Calculated properties

HfZr3Ti2N6 (P-3m1); r²SCAN; ΔE_f -1.90 eV atom⁻¹
CS2 (Pa-3); r2SCAN+D3(BJ); ΔE_f 0.20 eV atom⁻¹
CoMgSb (F-43m); PET-OMat-S (machine-learned potential); ΔE_f -0.17 eV atom⁻¹
Mo6Ta2W (P-31m); GGA-PBEsol; ΔE_f -0.08 eV atom⁻¹
ZrTa2GaC2 (P63mc); r²SCAN; ΔE_f -0.77 eV atom⁻¹
Zn3Ni3Si (R-3m); PET-OMat-S (machine-learned potential); ΔE_f -0.24 eV atom⁻¹
ZnCdSrSi2 (I-4m2); GGA-PBEsol; ΔE_f -0.28 eV atom⁻¹
CdZn2Sc3 (P4/mmm); r²SCAN; ΔE_f -0.40 eV atom⁻¹
AlNb2Hf (P4/mmm); MS0; ΔE_f -0.11 eV atom⁻¹
Al6Cu2YLa (Amm2); MACE-MPA-0 (machine-learned potential); ΔE_f -0.47 eV atom⁻¹
Be4NaP3 (R-3m); HSE (remark: doubtful: it includes the strain energy of another functional's geometry); ΔE_f -0.40 eV atom⁻¹
GaB2P3 (P3m1); SevenNet-0 (machine-learned potential); ΔE_f -0.23 eV atom⁻¹
CaCu2Se2 (P-3m1); LDA; ΔE_f -0.86 eV atom⁻¹
V2TiBaO8 (P-3m1); r²SCAN; ΔE_f -2.98 eV atom⁻¹
SnHf2STe4Se (P1); rVV10; ΔE_f -0.69 eV atom⁻¹
In6P4SbAs (Cm); LDA (remark: doubtful: it includes the strain energy of another functional's geometry); ΔE_f -0.15 eV atom⁻¹
CuSbSn (P4/nmm); r²SCAN; ΔE_f 0.15 eV atom⁻¹
MoW3C2Si2 (P3m1); r²SCAN; ΔE_f 0.05 eV atom⁻¹
HgPb6Se3Te4 (R3m); MACE-MPA-0 (machine-learned potential); ΔE_f -0.30 eV atom⁻¹
Ag4Sn2S2Te3Se (P1); LDA; ΔE_f -0.13 eV atom⁻¹
Mn2YGeSi (I4mm); GGA-PBEsol; ΔE_f -0.60 eV atom⁻¹
titanium digermanide (I4/mmm); HSE; ΔE_f -0.23 eV atom⁻¹
Zn3Pd3ZrMg5 (Imm2); SOGGA; ΔE_f -0.37 eV atom⁻¹
Mg2Hg2Te3Se (Fmm2); MS0; ΔE_f -0.65 eV atom⁻¹
stannite AZTS; TM; ΔE_f -0.35 eV atom⁻¹
Zn3MgF8 (Immm); HSE (remark: doubtful: it includes the strain energy of another functional's geometry); ΔE_f -2.79 eV atom⁻¹
Al3AgZr4 (I4/mmm); PET-OMat-S (machine-learned potential); ΔE_f -0.35 eV atom⁻¹
SrTaPt (P4/nmm); MS0; ΔE_f -0.42 eV atom⁻¹
Mn2BaP2 (P-3m1); r²SCAN (remark: doubtful: it relaxed to a cell whose proportions differ from the given one's by over 8%); ΔE_f -0.83 eV atom⁻¹
Bi4RuMn (P2/m); HSE (remark: not the ground state; doubtful: it includes the strain energy of another functional's geometry); ΔE_f 0.11 eV atom⁻¹
InAg2BS4 (I-4); r²SCAN; ΔE_f -0.47 eV atom⁻¹
Al2GaPN2 (P3m1); PET-OMAD-S (machine-learned potential); ΔE_f -0.78 eV atom⁻¹